Computed values

- non-crystalline La2O3, reaction La-O + H2 → La-H + H-O of one molecule with one La-O bond, single typical site: bond length 2.41 Å, La under attack with 7 O neighbors, departing O with 3 La neighbors and angles to the bond of 104° and 122°: r²SCAN+rVV10 (remark: barely checked against measurements; a learned potential made the glass; other bonds change too; probably about 0.2 eV too low, to judge by coupled cluster on molecules; the search is unsure in glasses with a metal; the attacked bond doesn't fully break; includes a lasting rearrangement of the glass; the product is barely a minimum) transition-state energy (relative to the free gas and the empty glass) 0.96 eV
- methylated silica glass (SiCOH) with equal numbers of methyl groups and Si atoms (simulation cell Si22C22O33H66), reaction Si-O + CH3OH → Si-OCH3 + H-O of one molecule with one Si-O bond, for one representative 1.63 Å Si–O bond, attacked Si coordinated by 3 O and 1 C, leaving O by 2 Si, Si–O–Si angle 130°: r²SCAN on r²SCAN+rVV10 geometries (remark: barely checked against measurements; the glass is a bond-switching model; probably about 0.2 eV too low, to judge by coupled cluster on molecules) transition-state energy (relative to the free gas and the empty glass) 1.74 eV, activation barrier (from the molecule's lowest state beside the bond) 1.91 eV
- Si52N56H16 model of Si-rich a-SiN:H with 13% hydrogen content, reaction Si-H + NH3 → Si-NH2 + H2 of one molecule with one Si-H bond, avg. over 3 typical bond sites: PBE0-D3(BJ) on r²SCAN+rVV10 geometries (remark: barely checked against measurements; the glass is a bond-switching model; probably about 0.2 eV too low, to judge by coupled cluster on molecules; at some sites a higher saddle may lie on the way) transition-state energy (relative to the free gas and the empty glass) 1.29 eV
- amorphous GeS2, reaction Ge-S + NH3 → Ge-NH2 + H-S of one molecule with one Ge-S bond, at one 2.22 Å bond picked as typical, with the attacked Ge bonded to 4 S, and the leaving S to 2 Ge at an angle of 100° to the bond: r²SCAN on r²SCAN+rVV10 geometries (remark: barely checked against measurements; a learned potential made the glass; other bonds change too; probably about 0.2 eV too low, to judge by coupled cluster on molecules; the highest of 2 saddles) transition-state energy (relative to the free gas and the empty glass) 1.35 eV